DFT results

PBE gives a B_C center in tantalum carbide (TaC) (I4/mmm) (-1.6% (001) epitaxial strain, dopant fraction 1/16) an energy of substitution of 0.23 eV. PBEsol predicts that the (10-10) surface of RhCo (P63/mmc) (6.8 Å film) has a WF of 5.00 eV.